DFT results

Task: estimate the r²SCAN result for a Li_Ga center in GaAs (charge -2, Td symmetry, atom: the defect's Li, with 4 As as neighbours).
Answer: largest wavenumber from the one-atom partial Hessian (rest of the lattice frozen) 436 cm^-1, Einstein wavenumber along the intermediate principal axis (all other atoms fixed) 436 cm^-1 and Einstein wavenumber along the softest principal axis (all other atoms fixed) 436 cm^-1